Simulation summary

crystal, symmetry, functional, hole mass (harmonic mean over directions) [m_e]
In₂Al₃Sb₅ (indium aluminum antimonide), #119, DFT (LDA), 0.108